AuK<sub>5</sub>O<sub>2</sub>Te [P4/mmm] by r2SCAN+rVV10 => average frequency weighted by the K partial VDOS 118 cm⁻¹, average frequency weighted by the Au partial VDOS 89 cm⁻¹, average frequency weighted by the O partial VDOS 347 cm⁻¹, average frequency weighted by the Te partial VDOS 72 cm⁻¹
Cr2VS4 [Cm] by DFT (r2SCAN) => average frequency weighted by the Cr partial VDOS 215 cm⁻¹, average frequency weighted by the V partial VDOS 211 cm⁻¹, average frequency weighted by the S partial VDOS 275 cm⁻¹
tin niobium molybdenum oxide (SnNbMoO<sub>6</sub>) [P4<sub>2</sub>nm] by r2SCAN+U => average frequency weighted by the Sn partial VDOS 207 cm⁻¹, average frequency weighted by the Nb partial VDOS 237 cm⁻¹, average frequency weighted by the Mo partial VDOS 227 cm⁻¹, average frequency weighted by the O partial VDOS 449 cm⁻¹
Ba2VSe4 [P21/m] by r2SCAN+rVV10 => mean phonon frequency 130 cm⁻¹, Θ<sub>D</sub> from the first moment of the phonon DOS 249 K, maximum phonon gap 90 cm⁻¹, vibrational zero-point energy 24.2 meV atom⁻¹, isochoric specific heat capacity (298 K) 0.260 kJ/(kg K)
rubidium calcium fluorocarbonate (RbCa(CO<sub>3</sub>)F) [P-62m] by DFT (r2SCAN) => average frequency weighted by the Rb partial VDOS 78 cm⁻¹, average frequency weighted by the Ca partial VDOS 241 cm⁻¹, average frequency weighted by the C partial VDOS 1006 cm⁻¹, average frequency weighted by the O partial VDOS 477 cm⁻¹, average frequency weighted by the F partial VDOS 208 cm⁻¹
zinc beryllium oxide (ZnBe<sub>3</sub>O<sub>4</sub>) [I-42m] by DFT (r2SCAN) => average frequency weighted by the Zn partial VDOS 218 cm⁻¹, average frequency weighted by the Be partial VDOS 638 cm⁻¹, average frequency weighted by the O partial VDOS 531 cm⁻¹
thallium hexachloroplatinate [Fm-3m] by r2SCAN+rVV10 => average frequency weighted by the Tl partial VDOS 38 cm⁻¹, average frequency weighted by the Pt partial VDOS 155 cm⁻¹, average frequency weighted by the Cl partial VDOS 186 cm⁻¹
PtCaSbO<sub>6</sub> [P-31c] by DFT (r2SCAN) => average frequency weighted by the Ca partial VDOS 196 cm⁻¹, average frequency weighted by the Pt partial VDOS 198 cm⁻¹, average frequency weighted by the Sb partial VDOS 204 cm⁻¹, average frequency weighted by the O partial VDOS 448 cm⁻¹
niobium selenide (Nb<sub>3</sub>Se<sub>4</sub>) [P6<sub>3</sub>/m] by DFT (r2SCAN) => average frequency weighted by the Nb partial VDOS 183 cm⁻¹, average frequency weighted by the Se partial VDOS 176 cm⁻¹
BaTaNbS6 [P3] by r2SCAN+rVV10 => average frequency weighted by the Ba partial VDOS 67 cm⁻¹, average frequency weighted by the Ta partial VDOS 109 cm⁻¹, average frequency weighted by the Nb partial VDOS 171 cm⁻¹, average frequency weighted by the S partial VDOS 242 cm⁻¹
CoGaGe [P4/nmm] by DFT (r2SCAN) => average frequency weighted by the Co partial VDOS 193 cm⁻¹, average frequency weighted by the Ga partial VDOS 166 cm⁻¹, average frequency weighted by the Ge partial VDOS 179 cm⁻¹
ZnSiTeO<sub>6</sub> [P-31c] by DFT (r2SCAN) => average frequency weighted by the Zn partial VDOS 143 cm⁻¹, average frequency weighted by the Si partial VDOS 498 cm⁻¹, average frequency weighted by the Te partial VDOS 267 cm⁻¹, average frequency weighted by the O partial VDOS 524 cm⁻¹
intermetallic Hf<sub>2</sub>Hg [I4/mmm] by DFT (r2SCAN) => average frequency weighted by the Hf partial VDOS 113 cm⁻¹, average frequency weighted by the Hg partial VDOS 72 cm⁻¹
hafnium titanium nitride (Hf<sub>2</sub>TiN) [Immm] by DFT (r2SCAN) => average frequency weighted by the Hf partial VDOS 125 cm⁻¹, average frequency weighted by the Ti partial VDOS 242 cm⁻¹, average frequency weighted by the N partial VDOS 528 cm⁻¹
MnP-type PtGe [Pnma] by DFT (r2SCAN) => average frequency weighted by the Pt partial VDOS 100 cm⁻¹, average frequency weighted by the Ge partial VDOS 177 cm⁻¹
barium copper scandium oxide (Ba<sub>4</sub>Cu<sub>3</sub>ScO<sub>9</sub>) [Pm-3n] by DFT (r2SCAN) => average frequency weighted by the Ba partial VDOS 114 cm⁻¹, average frequency weighted by the Cu partial VDOS 233 cm⁻¹, average frequency weighted by the Sc partial VDOS 265 cm⁻¹, average frequency weighted by the O partial VDOS 351 cm⁻¹